Calculated properties

TlBa₂LaO₅ (Cmc2₁)
functional: r²SCAN
hull distance: 22 meV/atom
cohesive energy per atom: 5.20 eV per atom
ρ_calc: 7.17 g/cm³
spin-orbit-corrected formation energy per atom: -2.498 eV per atom

Mg₄NiRh (P4/mmm)
functional: r²SCAN
mean atomic volume: 17 Å^3/atom

Sc₅Mg₂Rh₂Ag (P4/mbm)
functional: r²SCAN
ε_1 at 633 nm: -4.1
ε″(633 nm): 14

HfNi2Ir (P4/mmm)
functional: r²SCAN
absolute value of the nuclear quadrupole coupling constant of nickel: 6.03 MHz
highest nuclear quadrupole resonance frequency of nickel: 3.10 MHz

Li₂MgH₄ (Pbam)
functional: r²SCAN
effective hole mass parallel to a: 0.67 m₀
c-axis hole effective mass: 0.68 m₀
effective mass of holes in the b direction: 1.8 m₀

K₂Au₂ThTe₄ (C2/m)
functional: r²SCAN+rVV10 shifted to the HSE06 gap
principal refractive index at 589 nm (axis inclined 15° to c): 3.19
index of refraction at 35° to the a-axis for a wavelength of 589 nm: 3.51
n (E ∥ b, λ = 589 nm): 3.94

Tl2HfI2Cl4 (C2/m)
functional: r²SCAN+rVV10 shifted to the HSE06 gap
index of refraction at 18° to the a-axis for a wavelength of 589 nm: 2.21
n (E ∥ b, λ = 589 nm): 2.24
principal refractive index at 589 nm (axis inclined 15° to c): 2.27

C₉H₁₂N₂O₇S (P1̄)
functional: r²SCAN+rVV10
mean atomic volume: 9 Å^3/atom